Computed values

A neutral Zn-on-Zr antisite (next to 1 Hf, 12 Zn and 3 Zr) in HfZr2NbZn8 [Cm] (36-atom cell, from the pure elements) was studied in r2SCAN+SOC (remark: doubtful: it includes the strain energy of another functional's geometry), where its formation energy E_f equals 0.50 eV. RuIr2Co2(10-10) surface [No. 164] (9.2 Å film) was studied in PBEsol, where its work function equals 4.86 eV. A Cu_Zn center in LiNbO3-type zinc metatitanate [No. 161] (1 in 8) was studied in r2SCAN+rVV10, where its substitution energy equals 2.18 eV. La6Al7 [No. 166] was studied in r2SCAN+rVV10, where its DOS near E_F (about ±0.4 eV) equals 0.644 states/eV per atom. Within HSE06, a Ge_Au^{0} center (site 2 of 3) in La2Au4AgGe3 [No. 115] (30-atom cell) is found to have a DOS near E_F (about ±0.4 eV) of 0.324 states/eV per atom. Within SevenNet-l3i5 (machine-learned potential), HfTi2CrC4 [No. 12] is found to have a G_VRH of 154.4 GPa, an isotropic Young's modulus in the Voigt–Reuss–Hill (VRH) scheme of 381.7 GPa, a Poisson's ratio (Voigt–Reuss–Hill average) of 0.236, a longitudinal sound speed in the polycrystalline material of 7.720 km/s, a S-wave velocity of the polycrystalline material of 4.540 km/s and an elastic Debye temperature θ_D of 687.0 K. Within HSE12, Cu4Al4Te3SeS4 [No. 1] (remark: doubtful: it includes the strain energy of another functional's geometry) is found to have a ΔH_mix relative to CuAlSeS (P-4) and CuAlTeS (P-4) of 5.026 meV per atom. Within r2SCAN+SOC, Zn substituting for Pd in Ti6PdAu [Pm-3] (1 in 4) is found to have a DOS near E_F (about ±0.4 eV) of 1.092 states/eV per atom. A V_Ba^{0} center in BaAu2GaSi [No. 129] (30-atom cell, from the pure elements) was studied in LDA (remark: doubtful: it includes the strain energy of another functional's geometry), where its formation energy E_f equals 3.95 eV. Within PBEsol+DMFT, Au substituting for Co in CsCl-type CoSi [Pm-3m] (1 in 16) is found to have a largest long-lived d-shell local moment in the paramagnetic state of 0.255 μB and a largest instantaneous d-shell magnetic moment of 1.326 μB. Within HSE06, the (110) surface of FePtCu2 [P4mm] (5.7 Å film) is found to have a calculated energy gap of 0.00 eV. Within HSE06, a sheet of Co3NiO8 [R-3m] (2 layers) is found to have an ionisation energy of 9.48 eV.